Compound, Symmetry, Case, Functional, Remark, Result
niobium vanadium oxide NbVO5, P2_1/m, -, r²SCAN, -, hole eff. mass (directional harmonic avg.) 2.131 m₀
scandium gallium fluoride Sc2GaF9, P-3m1, -, r²SCAN, -, density 2.968 g/cm³; unit cell dimension a 5.585 angstrom; length of lattice vector c 6.848 angstrom; average distance between Sc and its 6 nearest neighbours 2.017 angstrom
1T-PtSe2, -, "Ge substitutional on Pt, 1 in 9", r²SCAN, -, electronic density of states near the Fermi level (within about 0.4 eV) 0.135 states/eV per atom
cesium palladium hydride Cs2PdH4, P4_2/mnm, "(100) surface plane, 9.2 Å film", HSE, -, computed smallest direct gap 3.962 eV
calcium cobalt copper oxide Ca2CoCuO4, Cmmm, -, r2SCAN+rVV10, doubtful: the cell and its end members may not have kept one structure, mixing energy relative to CaCuO2 and CaCoO2 in the Cmmm structure -17.12 meV per atom
indium aluminum arsenide In2AlAs3, C222_1, "(110) surface plane, 11.3 Å film", r²SCAN, -, computed smallest direct gap 1.146 eV
intermetallic La3Ag2Al7, R-3m, "Cu substitutional on Ag, 1 in 8", r²SCAN, -, electronic density of states near the Fermi level (within about 0.4 eV) 0.378 states/eV per atom
Mo4Se7S, R3m, "sheet, 2 layers", HSE06+D3, -, computed smallest direct gap 1.958 eV
intermetallic U2Ir2Sn(100) slab, P4/mbm, 3.8 Å film, GGA-PBEsol, -, ⟨dNN⟩ 2.645 angstrom; film thickness t from the outermost nuclear positions 2.051 angstrom; shortest nearest-neighbor distance 2.611 angstrom
barium selenide Ba2Se3, Cmc2_1, "(010) surface plane, 13.2 Å film", HSE, -, computed smallest direct gap 2.292 eV
Rb2PBr5, I4mm, "(100) surface, 19.3 Å film", PET-OMat-S (machine-learned potential), -, γ_surf 0.06 J/m2
Zn5Cd5S8Se2, Cm, "Bi substitutional on Se (site 2 of 2), 1 in 4", r2SCAN+D3(BJ)-ATM, -, computed largest gap near EF 0.350 eV; computed energy separation between the highest filled and lowest empty states 0.000 eV
Heusler FeCo2Si, -, "Ge substitutional on Fe, 1 in 8", GGA-PBEsol, -, unit cell dimension a 5.559 angstrom; ⟨d⟩ from the doped site to its 8 NNs 2.392 angstrom; relative change in volume per atom 0.502 %
vanadium copper telluride V4CuTe8, F-43m, "(001) surface plane, 10.7 Å film", HSE, -, net magnetic moment μ 0.47 μ_B/atom
UNI, P4/nmm, "two-dimensional structure, 2 layers", BEEF-vdW, -, net magnetic moment μ 0.67 μ_B/atom
WCo, P63/mmc, "Ir substituting for Co, 1 in 18", SOGGA, -, electronic density of states near the Fermi level (within about 0.4 eV) 0.906 states/eV per atom